First-principles data

reaction MoH(NH3)Cp2* → MoH(NH2)Cp2* + H* on Mo/N-terminated β-Mo2N(001) | harmonic transition-state theory on r²SCAN+rVV10//rev-vdW-DF2 (remark: the same calculation in rev-vdW-DF2 missed its lab check on barriers) | base-10 logarithm of the forward reaction rate constant in s⁻¹ at 200 °C -1.5 | base-10 logarithm of the forward reaction rate constant in s⁻¹ at 300 °C 0.8 | base-10 logarithm of the forward reaction rate constant in s⁻¹ at 400 °C 2.5 | log10 of the backward rate constant in site⁻¹ s⁻¹ at 300 °C and unit coverages -5.7
SiH2F* dissociation to SiH2* + F* on Ni-terminated δ-Ni2Si(100) (cell axes ordered b < a < c) | harmonic transition-state theory on r²SCAN+rVV10//rev-vdW-DF2 (remark: the same calculation in rev-vdW-DF2 missed its lab check on barriers) | base-10 logarithm of the forward reaction rate constant in s⁻¹ at 200 °C -1.6 | base-10 logarithm of the forward reaction rate constant in s⁻¹ at 300 °C 0.9 | base-10 logarithm of the forward reaction rate constant in s⁻¹ at 400 °C 2.7 | log10 of the backward rate constant in site⁻¹ s⁻¹ at 300 °C and unit coverages 9.7
H-transfer step from adsorbed CH3OH to the Co(0001) surface, CH3OH* → CH2OH* + H* | harmonic transition-state theory on r²SCAN+rVV10//rev-vdW-DF2 (remark: the same calculation in rev-vdW-DF2 missed its lab check on barriers) | base-10 logarithm of the forward reaction rate constant in s⁻¹ at 200 °C 3.6 | base-10 logarithm of the forward reaction rate constant in s⁻¹ at 300 °C 5.0 | base-10 logarithm of the forward reaction rate constant in s⁻¹ at 400 °C 6.1 | log10 of the backward rate constant in site⁻¹ s⁻¹ at 300 °C and unit coverages 4.4 | log10 of the reaction probability per gas-surface collision at 300 °C -5.1
the reaction H2O* → OH* + H* on Al/Rh-terminated RhAl(110) | harmonic transition-state theory on RPBE//rev-vdW-DF2 | base-10 logarithm of the forward reaction rate constant in s⁻¹ at 200 °C 7.4 | base-10 logarithm of the forward reaction rate constant in s⁻¹ at 300 °C 8.3 | base-10 logarithm of the forward reaction rate constant in s⁻¹ at 400 °C 8.8 | log10 of the backward rate constant in site⁻¹ s⁻¹ at 300 °C and unit coverages 4.7 | log10 of the reaction probability per gas-surface collision at 300 °C -5.8
decomposition of chemisorbed or physisorbed CH3N(CH2)CH2CH2N(CH3)CH3 to surface-bound CH3N(CH)CH2CH2N(CH3)CH3 and H on Al/Ni-terminated NiAl(110) | harmonic transition-state theory on optB88-vdW//rev-vdW-DF2 (remark: the same calculation in rev-vdW-DF2 missed its lab check on barriers) | base-10 logarithm of the forward reaction rate constant in s⁻¹ at 200 °C 6.6 | base-10 logarithm of the forward reaction rate constant in s⁻¹ at 300 °C 7.7 | base-10 logarithm of the forward reaction rate constant in s⁻¹ at 400 °C 8.5 | log10 of the backward rate constant in site⁻¹ s⁻¹ at 300 °C and unit coverages 8.3
H-transfer step from adsorbed CH3CH2CH2C to the Ni(111) surface, CH3CH2CH2C* → CH3CH2CHC* + H* | harmonic transition-state theory on optB88-vdW//rev-vdW-DF2 (remark: the same calculation in rev-vdW-DF2 missed its lab check on barriers) | base-10 logarithm of the forward reaction rate constant in s⁻¹ at 200 °C 5.2 | base-10 logarithm of the forward reaction rate constant in s⁻¹ at 300 °C 6.5 | base-10 logarithm of the forward reaction rate constant in s⁻¹ at 400 °C 7.5 | log10 of the backward rate constant in site⁻¹ s⁻¹ at 300 °C and unit coverages 6.6
*TiI4 + *SiH3 → *TiI3 + *SiH3I on the mixed Si/Ti-terminated Ti5Si3(0001) surface | harmonic transition-state theory on rev-vdW-DF2 (remark: this method missed its lab check on barriers; the program warned about an electronic state) | lg(kf/s⁻¹) at 200 °C, site-normalised, unit coverages 0.0 | lg(kf/s⁻¹) at 300 °C, site-normalised, unit coverages 2.1 | lg(kf/s⁻¹) at 400 °C, site-normalised, unit coverages 3.6
reaction Ru(EtCp)* + O* → Ru(cyclo[C(CH2CH2)CHCHCHCH])* + OH* on Ru(10-11) | harmonic transition-state theory on r²SCAN+rVV10//rev-vdW-DF2 (remark: the same calculation in rev-vdW-DF2 missed its lab check on barriers) | lg(kf/s⁻¹) at 200 °C, site-normalised, unit coverages -2.9 | lg(kf/s⁻¹) at 300 °C, site-normalised, unit coverages -0.3 | lg(kf/s⁻¹) at 400 °C, site-normalised, unit coverages 1.5 | log10 of the backward rate constant in site⁻¹ s⁻¹ at 300 °C and unit coverages 2.3
Ir(acac)3* decomposition to Ir(CH3C(O)CC(CH3)O)(acac)2* and H* over Ir(111), acac: acetylacetonate | harmonic transition-state theory on RPBE//rev-vdW-DF2 (remark: the reactant is unbound in this method, so this means little) | base-10 logarithm of the forward reaction rate constant in s⁻¹ at 200 °C 9.0 | base-10 logarithm of the forward reaction rate constant in s⁻¹ at 300 °C 9.8 | base-10 logarithm of the forward reaction rate constant in s⁻¹ at 400 °C 10.4
the reaction MoO2Br2* → MoO2Br* + Br* on Mo(110) | harmonic transition-state theory on RPBE//rev-vdW-DF2 (remark: it probably has a faster way to split) | base-10 logarithm of the forward reaction rate constant in s⁻¹ at 200 °C 10.0 | base-10 logarithm of the forward reaction rate constant in s⁻¹ at 300 °C 10.4 | base-10 logarithm of the forward reaction rate constant in s⁻¹ at 400 °C 10.7 | log10 of the backward rate constant in site⁻¹ s⁻¹ at 300 °C and unit coverages 7.5 | log10 of the reaction probability per gas-surface collision at 300 °C 0.0
F-transfer step from adsorbed RhF6 to the Rh(111) surface, RhF6* → RhF5* + F* | harmonic transition-state theory on rev-vdW-DF2 (remark: this method missed its lab check on barriers) | base-10 logarithm of the forward reaction rate constant in s⁻¹ at 200 °C 9.7 | base-10 logarithm of the forward reaction rate constant in s⁻¹ at 300 °C 10.2 | base-10 logarithm of the forward reaction rate constant in s⁻¹ at 400 °C 10.6 | log10 of the backward rate constant in site⁻¹ s⁻¹ at 300 °C and unit coverages -0.4 | log10 of the reaction probability per gas-surface collision at 300 °C 0.0
the reaction CHC* → C2* + H* on Al-terminated RuAl(100) | harmonic transition-state theory on RPBE//rev-vdW-DF2 | base-10 logarithm of the forward reaction rate constant in s⁻¹ at 200 °C 5.3 | base-10 logarithm of the forward reaction rate constant in s⁻¹ at 300 °C 6.6 | base-10 logarithm of the forward reaction rate constant in s⁻¹ at 400 °C 7.5 | log10 of the backward rate constant in site⁻¹ s⁻¹ at 300 °C and unit coverages 8.4
bond cleavage in Ta(NH3)F2* yielding Ta(NH2)F2* + H* on ε-TaN(10-11) terminated by N atoms | harmonic transition-state theory on RPBE//rev-vdW-DF2 | base-10 logarithm of the forward reaction rate constant in s⁻¹ at 200 °C 5.5 | base-10 logarithm of the forward reaction rate constant in s⁻¹ at 300 °C 6.7 | base-10 logarithm of the forward reaction rate constant in s⁻¹ at 400 °C 7.6 | log10 of the backward rate constant in site⁻¹ s⁻¹ at 300 °C and unit coverages -4.6
the reaction acac* + O* → CH3C(O)CHC(CH2)O* + OH* on Cu(111), acac: acetylacetonate | harmonic transition-state theory on r²SCAN+rVV10//rev-vdW-DF2 (remark: the same calculation in rev-vdW-DF2 missed its lab check on barriers; a lower minimum lies just before the saddle) | lg(kf/s⁻¹) at 200 °C, site-normalised, unit coverages 8.4 | lg(kf/s⁻¹) at 300 °C, site-normalised, unit coverages 8.9 | lg(kf/s⁻¹) at 400 °C, site-normalised, unit coverages 9.3
surface reaction AlH(CH3)2(ads) + TiCl4(ads) → AlH(CH3)2Cl(ads) + TiCl3(ads) on Al-terminated Al3Ti(110) | harmonic transition-state theory on optB88-vdW//rev-vdW-DF2 (remark: the same calculation in rev-vdW-DF2 missed its lab check on barriers; the program warned about an electronic state) | lg(kf/s⁻¹) at 200 °C, site-normalised, unit coverages 8.9 | lg(kf/s⁻¹) at 300 °C, site-normalised, unit coverages 9.7 | lg(kf/s⁻¹) at 400 °C, site-normalised, unit coverages 10.3 | log10 of the backward rate constant in site⁻¹ s⁻¹ at 300 °C and unit coverages 11.5
H loss from cyclic CH(CH2CH3)CH2CH2CH2CH2* to cyclic C(CH2CH3)CH2CH2CH2CH2* and adsorbed H on Si-terminated NiSi2(111) | harmonic transition-state theory on rev-vdW-DF2 (remark: this method missed its lab check on barriers) | base-10 logarithm of the forward reaction rate constant in s⁻¹ at 200 °C -3.1 | base-10 logarithm of the forward reaction rate constant in s⁻¹ at 300 °C -0.4 | base-10 logarithm of the forward reaction rate constant in s⁻¹ at 400 °C 1.4 | log10 of the backward rate constant in site⁻¹ s⁻¹ at 300 °C and unit coverages -1.9 | log10 of the reaction probability per gas-surface collision at 300 °C -12.8
surface reaction PH(ads) → H(ads) + P(ads) on Al/Ir-terminated IrAl(110) | harmonic transition-state theory on optB88-vdW//rev-vdW-DF2 (remark: the same calculation in rev-vdW-DF2 missed its lab check on barriers; the saddle is mainly another motion than the bond's breaking) | base-10 logarithm of the forward reaction rate constant in s⁻¹ at 200 °C 8.2 | base-10 logarithm of the forward reaction rate constant in s⁻¹ at 300 °C 9.1 | base-10 logarithm of the forward reaction rate constant in s⁻¹ at 400 °C 9.8 | log10 of the backward rate constant in site⁻¹ s⁻¹ at 300 °C and unit coverages 4.0
the reaction CH3N(C)CH2CHNC* → CH3N(C)CH2CH* + CN* on Al/Co-terminated CoAl(110) | harmonic transition-state theory on optB88-vdW//rev-vdW-DF2 (remark: the same calculation in rev-vdW-DF2 missed its lab check on barriers) | base-10 logarithm of the forward reaction rate constant in s⁻¹ at 200 °C 3.9 | base-10 logarithm of the forward reaction rate constant in s⁻¹ at 300 °C 5.5 | base-10 logarithm of the forward reaction rate constant in s⁻¹ at 400 °C 6.7
the reaction MoOCl3* → MoOCl2* + Cl* on Si-terminated Mo3Si(110) | harmonic transition-state theory on r²SCAN+rVV10//rev-vdW-DF2 (remark: the same calculation in rev-vdW-DF2 missed its lab check on barriers) | base-10 logarithm of the forward reaction rate constant in s⁻¹ at 200 °C 11.3 | base-10 logarithm of the forward reaction rate constant in s⁻¹ at 300 °C 11.6 | base-10 logarithm of the forward reaction rate constant in s⁻¹ at 400 °C 11.8 | log10 of the backward rate constant in site⁻¹ s⁻¹ at 300 °C and unit coverages 9.3 | log10 of the reaction probability per gas-surface collision at 300 °C 0.0
elementary step WCl6* + B* → WCl5* + BCl* on W(110) | harmonic transition-state theory on RPBE//rev-vdW-DF2 (remark: only an estimate, as no saddle converged; further bonds break past the saddle) | lg(kf/s⁻¹) at 200 °C, site-normalised, unit coverages 7.0 | lg(kf/s⁻¹) at 300 °C, site-normalised, unit coverages 8.0 | lg(kf/s⁻¹) at 400 °C, site-normalised, unit coverages 8.7 | log10 of the backward rate constant in site⁻¹ s⁻¹ at 300 °C and unit coverages -17.5
SiFI_ads → SiI_ads + F_ads on silicon-terminated TiSi2(111) with the C54 structure | harmonic transition-state theory on r²SCAN+rVV10//rev-vdW-DF2 (remark: the same calculation in rev-vdW-DF2 missed its lab check on barriers) | base-10 logarithm of the forward reaction rate constant in s⁻¹ at 200 °C 3.0 | base-10 logarithm of the forward reaction rate constant in s⁻¹ at 300 °C 4.7 | base-10 logarithm of the forward reaction rate constant in s⁻¹ at 400 °C 5.9 | log10 of the backward rate constant in site⁻¹ s⁻¹ at 300 °C and unit coverages 7.5
reaction Ru(OH)* → Ru* + OH* on Ru/Si-terminated CsCl-type RuSi(110) | harmonic transition-state theory on optB88-vdW//rev-vdW-DF2 (remark: the same calculation in rev-vdW-DF2 missed its lab check on barriers; the surface itself rearranges) | base-10 logarithm of the forward reaction rate constant in s⁻¹ at 200 °C 5.3 | base-10 logarithm of the forward reaction rate constant in s⁻¹ at 300 °C 6.6 | base-10 logarithm of the forward reaction rate constant in s⁻¹ at 400 °C 7.4 | log10 of the backward rate constant in site⁻¹ s⁻¹ at 300 °C and unit coverages 8.6
dissociation of adsorbed SiCl2F into SiCl2* and F* on Si-terminated TaSi2(10-12) | harmonic transition-state theory on RPBE//rev-vdW-DF2 (remark: the saddle has no imaginary mode on a rigid slab) | base-10 logarithm of the forward reaction rate constant in s⁻¹ at 200 °C 10.0 | base-10 logarithm of the forward reaction rate constant in s⁻¹ at 300 °C 10.5 | base-10 logarithm of the forward reaction rate constant in s⁻¹ at 400 °C 10.8
reaction ZrCp2* → Zr(cyclo[CCHCHCHCH])(Cp)* + H* on Si-terminated ZrSi2(021) (axes c < a < b) | harmonic transition-state theory on optB88-vdW//rev-vdW-DF2 (remark: the same calculation in rev-vdW-DF2 missed its lab check on barriers) | base-10 logarithm of the forward reaction rate constant in s⁻¹ at 200 °C 9.3 | base-10 logarithm of the forward reaction rate constant in s⁻¹ at 300 °C 10.0 | base-10 logarithm of the forward reaction rate constant in s⁻¹ at 400 °C 10.4 | log10 of the backward rate constant in site⁻¹ s⁻¹ at 300 °C and unit coverages -0.8